Computed values

When a complex of an Y-on-Hf substitution and an Al-on-Si substitution (Y_Hf–Al_Si) in zircon-type hafnium(IV) silicate (charge -1, spin 1/2, about Cs symmetry, nucleus: Y with 8 O at 2.17 to 2.40 Å, part of the defect, 2.28 Å from the atom with the most spin) is calculated with r²SCAN on HSE06 geometries, the net spin on the atom (in its Voronoi cell) is -0.005 electrons.

We ran HISS on C on Si's site near the interface of nitrided SiO2 on the polar faces of 4H-SiC (0.9 Å into the amorphous SiO2 from interface 2, the C face, (000-1), of 4H-SiC against nitrided SiO2, at a site bonded to 1 C + 3 O, Fermi level at the VBM of 4H-SiC, against graphite and Si) (remark: one site in one model; includes a wider rearrangement of the stack; not checked against measurements) and found that its formation energy (charge 0) is 5.37 eV.

When single Zr atom on free-standing ML 1T-SnS2 with a top-bottom S vacancy pair at the shortest possible separation is calculated with rev-vdW-DF2 on r²SCAN+rVV10 geometries (remark: the same calculation in r2SCAN+rVV10 missed its lab check; a lower state that displaces an atom of the sheet isn't counted), the binding energy (at its deepest site, against the free atom, positive if bound) is 7.75 eV and the energy relative to an adatom on the pristine sheet (at its deepest site) is -0.81 eV.

When AlAs (F-43m) at a substitutional Te doping level of 3.4×10²⁰ cm⁻³ (As-site dopant fraction x = 1.56%) (neutral dopants in a periodic supercell, undoped r2SCAN lattice parameters, without SOC) is calculated with LAK on r²SCAN geometries (remark: not checked against measurements), the shift of the valence band edge on doping (aligned at the host's cores) is -0.022 eV, the spectral weight kept by the valence band edge is 99 %, the share of the valence band edge on Te is 1.0 %, the shift of the conduction band edge on doping (aligned at the host's cores) is -0.029 eV, the spectral weight kept by the conduction band edge is 99 % and the share of the conduction band edge on Te is 1.7 %.

We ran r2SCAN on an In atom (bonded to 4 O; to 5 O without the defect; 3.43 Å from the defect) at interstitial H (charge +1; as a hydroxyl; nearest metals Zn at 2.2 Å, In at 2.5 Å, In at 2.7 Å, Zn at 2.8 Å and Zn at 2.9 Å) in In-Zn-O in the amorphous phase (In:Zn at. ratio 1:2) (remark: such values missed their lab check, which had only other elements; a learned potential made the glass) and found that its quadrupole coupling C_Q of ¹¹⁵In is 254 MHz and its field-gradient asymmetry η is 0.84.

When the band of the Si-N stretch of NH2 bonded to Si (3 modes per cell) at the reacting site before the step N-H* + SiMe3(NMe2) → N-SiMe3* + HNMe2 on Si(100)-(2×1), with one NH2 and one H on each dimer, and every NH2 on the same side of the row (1.2 nm² cell) is calculated with rev-vdW-DF2, the harmonic wavenumber (intensity-weighted mean) is 784 cm-1.

We ran r2SCAN on interstitial W in beta-MoSi2 in P6222 (remark: the guest may have taken a host atom's site; this charge state isn't settled; may be far off, from a poor partition) and found that its Bader charge of the W atom (defect charge -2) is -0.01 e.

When a Zn atom (bonded to 4 O; 3.92 Å from the defect) at an O vacancy (charge +2; the missing O was bonded to 1 In and 3 Zn; nearest metals Zn at 2.2 Å, In at 2.3 Å, Zn at 2.3 Å, Zn at 2.5 Å and Zn at 3.3 Å) in In-Zn-O in the amorphous phase (In:Zn at. ratio 1:5) is calculated with r2SCAN (remark: such values missed their lab check; a learned potential made the glass), the quadrupole coupling C_Q of ⁶⁷Zn is -10.5 MHz and the field-gradient asymmetry η is 0.63.

When Cu substituting for Mo at the coincidence interface of tetragonal MoSi2(110) with bcc Ta(110) (one solute atom per 1.06 nm², matched at 3:7 surface cells, rotated by 24.7°, Ta strained by 1.4% and -3.1%) is calculated with PBEsol (remark: not checked against measurements; an idealized interface, with no sites tried inside the Ta), the segregation energy from a substitutional site in bulk MoSi2 (negative if bound) (most stable site) is -1.55 eV.

When a freestanding nanowire (growth direction [0001], diameter 1.25 nm) of intermetallic Pd2Al3 in P-3m1, trigonal (modeled as a periodic Al24Pd16 cell of 40 atoms) is calculated with RPBE on rescaled r²SCAN geometries, the density of states at the Fermi level is 0.379 states/(eV atom).

We ran r2SCAN on Ti-doped InGaZnO4 (R3m, 4% of Zn sites, 4.9×10²⁰ cm⁻³) (crystal with separate Ga and Zn layers, neutral dopants in a periodic supercell, undoped r2SCAN lattice parameters, without SOC) (remark: the same calculation in HSE06 missed its lab check) and found that its calculated change in the band gap on doping (between the host-like band edges) is 0.001 eV.

We ran HSE06 on a complex of H at an interstitial site and a Ti-on-Al substitution (H_i–Ti_Al) in AlN (aluminium nitride) (charge +1, spin 1/2, about Cs symmetry, nucleus: Al with 4 N at 1.87 to 1.89 Å, 3.16 Å from the atom with the most spin, mean of 2 alike) (remark: this charge is never the stable one; the isotropic part lacks core polarization) and found that its principal ²⁷Al hyperfine value (smallest in size) is 10.6 MHz, its principal ²⁷Al hyperfine value (middle in size) is 11.1 MHz and its principal ²⁷Al hyperfine value (largest in size) is 14.0 MHz.

We ran ωB97M-V/SMD//B3LYP-D4 on the second transition state in the aqueous cleavage of the Si-Si bond of SiF3-SiH2F (a cluster model of silicon) by OH⁻ (3 further explicit waters, etchant at 1 mol/L, associative path; at this point: Si-Si breaks) and found that its Si-Si Wiberg bond order (bond to the leaving group) is 0.20, its intrinsic atomic orbital charge on the central Si is 2.03 e and its intrinsic atomic orbital charge on the leaving Si is 0.27 e.

We ran harmonic transition-state theory on RPBE//rev-vdW-DF2 on the reaction Al(C2H5)2(Cp)* → Al(C2H5)2* + (Cp)* on Al-terminated Ni2Al3(10-11) (remark: the barrier may be too low, as DFT didn't follow the whole path) and found that its log10 of the backward rate constant in s⁻¹ (300 °C, per site at unit coverages) is 3.3 and its log10 of the reaction probability per collision from the gas (300 °C) is -6.2.

When the reaction O-Si(NMe2)3* + NH3 → O-Si(NH2)(NMe2)2* + HNMe2 (co-reactant's ligand exchange; following O-H* + Si(NMe2)4 → O-Si(NMe2)3* + HNMe2; the grafted Si is bonded to one O of the surface) on α-cristobalite SiO2(101) with 4.9 single silanols per nm² (1.63 nm² cell) is calculated with HSE06-D3(BJ)//r²SCAN+rVV10, the calculated gap of the thin slab with its surface states (before the step) is 5.31 eV, the highest occupied level of the slab (before the step, relative to vacuum) is -6.05 eV, the lowest unoccupied level of the slab (before the step, relative to vacuum) is -0.75 eV, the calculated gap of the thin slab with its surface states (at the transition state) is 4.61 eV, the calculated gap of the thin slab with its surface states (after the step, with any gaseous product gone) is 5.20 eV and the highest occupied level of the slab (after the step, with any gaseous product gone, relative to vacuum) is -6.02 eV.

When B on Si's site in ZrSiO4 in I41/amd is calculated with DD-RSH-CAM (remark: this method missed its lab check on levels), the zero phonon line (electron capture at charge 0) is 5.54 eV, the relaxation energy (electron capture at charge 0) is 1.67 eV, the mean phonon energy (electron capture at charge 0) is 74 meV, the lower bound on the Huang Rhys factor (electron capture at charge 0) is 22.5, the classical barrier to nonradiative capture (electron capture at charge 0) is 2.23 eV and the emission peak if radiative (electron capture at charge 0) is 3.87 eV.

When atomic H adsorbed on Si-terminated tetragonal WSi2(112) precovered with 9.6 Si per nm² (1.24 nm² cell) is calculated with rev-vdW-DF2 (remark: the surface itself rearranges), the net Bader charge on the adsorbate is -0.62 e, the work function change on adsorption is -0.26 eV and the highest harmonic wavenumber of the adsorbate is 2079 cm-1.

We ran (RPA+rSE)@PBEsol//r²SCAN+rVV10 on the reaction O(surface) + 2 HBr(g) → 2 Br(surface) + H2O(g) on initially clean monoclinic HfO2(-111) with 6.9 O per nm² each replaced by 2 Br (1.31 nm^2 surface supercell) (remark: not checked against measurements; a rebuilt layer, which a real surface needn't reach; rSE may overbind here) and found that its mean reaction energy (from zero up to this coverage) is -0.59 eV.

When gaseous Co(O2CH) (name: (formato)cobalt) is calculated with binary-encounter-Bethe (BEB) theory on G0W0 levels//ωB97X-D3(BJ) (remark: not checked against measurements), the peak total electron-impact ionization cross section is 10.1 Å² and the electron energy at the peak of the ionization cross section is 98 eV.

When the second transition state for Si–O bond cleavage in Si(OH)3-OSi(OSiH3)3 (SiO2 cluster model) by H3PO4 in aqueous solution (3 further explicit waters, etchant at 1 mol/L, associative path; at this point: H transfer) is calculated with B3LYP-D4/C-PCM, the Si-O distance (bond to the leaving group) is 1.849 Å and the magnitude of the imaginary frequency is 539 cm-1.

When scission of the silicon–oxygen bond of Si(OH)3-OC(O)CH3, a cluster model of deposited SiO2, by HF2⁻ in water (3 extra explicit H2O, [etchant] = 1 M, associative pathway) is calculated with PBE0-D3(BJ)/SMD//B3LYP-D4 (remark: this method missed its lab check), the Gibbs energy barrier at 25 °C (largest rise from the reactants or any minimum reached first) is 31.8 kJ/mol and the log10 of the Eyring rate per bond in s⁻¹ (25 °C, 1 mol/L of etchant) is 7.2.

We ran LAK on r²SCAN geometries on an O atom (bonded to 1 In, 1 Ga and 1 Zn; 2.63 Å from the defect) at an O vacancy holding one H (charge -1; as H on metal; the missing O was bonded to 1 In, 1 Ga and 1 Zn; nearest metals In at 1.6 Å, Zn at 1.9 Å, Ga at 2.1 Å, Ga at 3.1 Å and Ga at 3.3 Å) in amorphous oxide with a metal composition of In:Ga:Zn = 1:2:1 (remark: such values missed their lab check; a learned potential made the glass; it may ionize in a larger cell; metals trap two of the electrons, and in HSE06 such forms are almost never as stable as charge +1; includes a lasting rearrangement of the glass) and found that its quadrupole coupling C_Q of ¹⁷O is 4.77 MHz.

When an In atom (bonded to 6 O at 2.15 to 2.24 Å) in In-Ga-O in the amorphous phase (In:Ga at. ratio 3:1) (no defects, quench #6) is calculated with r²SCAN with semicore states (remark: such values missed their lab check, which had only other elements; a learned potential made the glass), the quadrupole coupling C_Q of ¹¹⁵In is 146 MHz.

We ran LAK on r²SCAN geometries on an O atom (neighbours Zn at 1.97 Å (which has 4 O), In at 2.09 Å (5 O), In at 2.16 Å (4 O), In at 2.39 Å (6 O); 3.8 Å from the defect) at an O vacancy (charge +1; the missing O was bonded to 2 In, 1 Ga and 1 Zn; nearest metals Ga at 2.2 Å, Zn at 2.2 Å, In at 2.4 Å, In at 2.7 Å and In at 3.2 Å) in amorphous In-Ga-Zn oxide (In:Ga:Zn = 2:1:1) (remark: not checked against measurements; a learned potential made the glass; this form is never the stable one in HSE06) and found that its isotropic ¹⁷O hyperfine coupling is -107 MHz, its principal ¹⁷O hyperfine value (smallest in size) is -87.0 MHz, its principal ¹⁷O hyperfine value (middle in size) is -87.0 MHz and its principal ¹⁷O hyperfine value (largest in size) is -147 MHz.